Calculated properties

Ta₃IrRu₃Al (I4mm) by optB86b-vdW (remark: doubtful: it includes the strain energy of another functional's geometry) => energy of mixing from Ta3Ru4Al and Ta3Ir4Al in the P4/mmm structure 30.81 meV/atom